BEEF-vdW run on TiSn₃SSe₇ [#156], iron-for-titanium substitution, 1/4 substitution finished: substitution energy = 3.2 eV
PET-OMat-S (machine-learned potential) run on Nb-Ru-Ni-Al compound NbRuNiAl [#119], iridium-for-ruthenium substitution, 1/8 substitution finished: substitution energy = -0.5 eV
PET-OMat-S+D3(BJ) (machine-learned potential) run on In2AlBSb4 [Pmm2], Ga substituting for B, 1 in 4 finished: substitution energy = -1.9 eV
GGA-PBEsol run on Mg-Hf-Zr compound MgHf₂Zr [#99], indium-for-magnesium substitution, 1/9 substitution finished: substitution energy = -0.9 eV
r²SCAN+D3(BJ) run on Cd₄STe₃ [#25], antimony-for-cadmium substitution (next to 4 Te), 1/16 substitution (remark: doubtful) finished: substitution energy = 2.7 eV
r²SCAN+D3(BJ) run on Ga₃PAsSb [#4], tin-for-antimony substitution, 1/8 substitution (remark: doubtful) finished: substitution energy = 0.8 eV
HSE06+D3(BJ) run on NbSn4S8Se2 [P-3m1], Br substituting for Se, 1 in 6 (remark: doubtful: the cells may differ in a second way, such as a distortion that only some of them made, so their differences needn't come from the stated change) finished: substitution energy = -0.2 eV
r²SCAN run on Hf2TiInC [P2/m], Ga substituting for In, 1 in 6 finished: substitution energy = -0.4 eV
MACE-MPA-0 (machine-learned potential) run on Pt-Cu-Al compound Pt₂Cu₂Al [#166], iron-for-platinum substitution, 1/14 substitution finished: substitution energy = 0.1 eV
r²SCAN+SOC run on magnesium lanthanum copper silicide (MgLa₂Cu₄Si₃) [#115], mercury-for-magnesium substitution, 1/4 substitution (remark: doubtful: it includes the strain energy of another functional's geometry) finished: substitution energy = 0.1 eV
r²SCAN-L run on barium hafnium titanium oxide (Ba₃HfTi₂O₉) [#164], nickel-for-titanium substitution, 1/4 substitution (remark: doubtful: it includes the strain energy of another functional's geometry) finished: substitution energy = 8.2 eV
r²SCAN+rVV10 run on tantalum vanadium telluride (TaV₃Te₈) [#187], antimony-for-tellurium substitution (site 4 of 4), 1/24 substitution (remark: doubtful: it includes the strain energy of another functional's geometry) finished: substitution energy = 0.8 eV
mBEEF run on chromium gallium carbide MAX phase, lead-for-gallium substitution, 1/8 substitution (remark: doubtful: it includes the strain energy of another functional's geometry) finished: substitution energy = 0.2 eV
GGA-PBEsol run on Ta-W-Al compound Ta₂WAl [#123], germanium-for-aluminum substitution, 1/8 substitution finished: substitution energy = 0.0 eV
r²SCAN run on HfNb3CN2 [C2], B substituting for C, 1 in 5 finished: substitution energy = 0.6 eV
LAK run on Cr-Ir compound Cr₂Ir [#227], copper-for-chromium substitution, 1/16 substitution (remark: doubtful: it includes the strain energy of another functional's geometry) finished: substitution energy = 0.7 eV
r²SCAN+D3(BJ) run on BiSb₅Se₂Te₇ [#156], sulfur-for-selenium substitution (3-fold site), 1/6 substitution finished: substitution energy = 0.0 eV
GGA-PBEsol run on CdZnTe2 [R3m], Al substituting for Zn, 1 in 7 (remark: doubtful) finished: substitution energy = 0.8 eV
PET-MAD-S 1.6 (machine-learned potential) run on MgCd2Hg4Te7 [Cm], Sb substituting for Te (next to 3 Cd and 1 Hg), 1 in 21 finished: substitution energy = 1.3 eV
GGA-PBEsol run on wurtzite cadmium selenide [#186], rhenium-for-cadmium substitution, 1/18 substitution (remark: doubtful) finished: substitution energy = 4.5 eV
HSE run on Ga₂AlAsSe₃ [#8], mercury-for-aluminum substitution, 1/6 substitution (remark: doubtful: it includes the strain energy of another functional's geometry) finished: substitution energy = 2.4 eV
HSE run on Pd-In compound Pd₇In [#225], zinc-for-indium substitution, 1/4 substitution finished: substitution energy = 0.7 eV
SevenNet-l3i5+D3(BJ) (machine-learned potential) run on potassium lithium tantalum oxide (KLi₃Ta₄O₁₂) [#204], nitrogen-for-oxygen substitution, 1/24 substitution finished: substitution energy = 5.3 eV
PET-OMat-S (machine-learned potential) run on Sc-Ga-Sn compound Sc₅Ga₂Sn [#69], lead-for-tin substitution, 1/4 substitution finished: substitution energy = 0.5 eV
GGA-PBEsol run on Sr-Au-In-Sn compound Sr₂Au₄InSn₃ [#115], aluminum-for-indium substitution, 1/4 substitution finished: substitution energy = -0.2 eV
r²SCAN run on calcium ruthenium phosphide (CaRu₂P₂) [#139], strontium-for-calcium substitution, 1/5 substitution finished: substitution energy = 0.2 eV
r²SCAN+SOC run on Y-Rh-Zn compound Y₆RhZn [#12], gallium-for-zinc substitution, 1/4 substitution (remark: doubtful: it includes the strain energy of another functional's geometry) finished: substitution energy = -0.5 eV
SevenNet-l3i5 (machine-learned potential) run on U-Ag-Cu compound UAgCu₄ [#216], tantalum-for-uranium substitution, 1/4 substitution (remark: not the ground state) finished: substitution energy = 0.3 eV
r²SCAN+D3(BJ) run on Sc-Zr-In compound ScZr₄In [#12], hafnium-for-scandium substitution, 1/6 substitution finished: substitution energy = 0.4 eV
r²SCAN run on L12 Ni₃Fe [#221], hafnium-for-iron substitution, 1/8 substitution (remark: doubtful) finished: substitution energy = -0.6 eV
DFT-LDA run on Ti₂CN [#2], silicon-for-carbon substitution (site 1 of 2), 1/6 substitution (remark: doubtful: it includes the strain energy of another functional's geometry) finished: substitution energy = 4.0 eV
SG4 run on M-yttrium tantalate, bismuth-for-yttrium substitution, 1/8 substitution finished: substitution energy = 6.4 eV